IrB2 in Pmmn, (100) surface, 7.8 Å film by r²SCAN → γ_surf 1.92 J/m^2